r²SCAN+rVV10//rev-vdW-DF2 gives HMe-amd adsorbed on Al-terminated RuAl(100) (HMe-amd: N,N'-dimethylacetamidine) (remark: the same calculation in rev-vdW-DF2 missed its lab check on binding energies) a harmonic-oscillator adsorption free energy at 10 Pa, 200 °C of -0.36 eV, a harmonic-oscillator adsorption free energy at 10 Pa, 300 °C of -0.04 eV and a harmonic-oscillator adsorption free energy at 10 Pa, 400 °C of 0.28 eV.

rev-vdW-DF2 predicts that Si$_2$H$_6$/C54-TiSi$_2$(131) (Si/Ti-terminated, axis convention a < b < c) (remark: this method missed its lab check on binding energies) has a harmonic-oscillator adsorption free energy at 10 Pa, 200 °C of -0.50 eV, a harmonic-oscillator adsorption free energy at 10 Pa, 300 °C of -0.24 eV and a harmonic-oscillator adsorption free energy at 10 Pa, 400 °C of 0.01 eV.

rev-vdW-DF2 gives CH2CHCCH adsorbed on Si-terminated hexagonal MoSi2(10-11) (remark: this method missed its lab check on binding energies) a harmonic-oscillator adsorption free energy at 10 Pa, 200 °C of -2.01 eV, a harmonic-oscillator adsorption free energy at 10 Pa, 300 °C of -1.69 eV and a harmonic-oscillator adsorption free energy at 10 Pa, 400 °C of -1.37 eV.

optB88-vdW//rev-vdW-DF2 predicts that Si3H8 adsorbed on Sc/Si-terminated ScSi(010) (axes c < a < b) (remark: the same calculation in rev-vdW-DF2 missed its lab check on binding energies; some starts fell apart, so it may be short-lived) has a harmonic-oscillator adsorption free energy at 10 Pa, 200 °C of -0.77 eV, a harmonic-oscillator adsorption free energy at 10 Pa, 300 °C of -0.45 eV and a harmonic-oscillator adsorption free energy at 10 Pa, 400 °C of -0.13 eV.